Calculated properties

| compound | symmetry | system | theory | remark | result |
|---|---|---|---|---|---|
| elemental phosphorus (P) | - | two-dimensional (2D) nanosheet | PBEsol | - | mean distance to the nearest neighbour 2.213 Å; height between the outermost atoms 2.114 Å; lattice constant a 3.283 Å; lattice constant b 4.436 Å; mean distance from the P site to its 3 nearest neighbours 2.221 Å |
| ScY2N3 | P-3m1 | - | MS2 | - | theoretical smallest direct gap 0.840 eV |
| Ni2Pt4Ge3 | Amm2 | +1% uniaxial strain along [001] | PBEsol | - | energy relative to the unstrained cell 0.398 meV/atom; uniaxial stress, positive in tension 0.801 GPa |
| Ge5Si3 | P3m1 | -3.6% uniaxial strain along [0001], other dimensions held | GFN1-xTB (tight binding) | without LO-TO splitting | highest zone-center phonon 454 cm⁻¹ |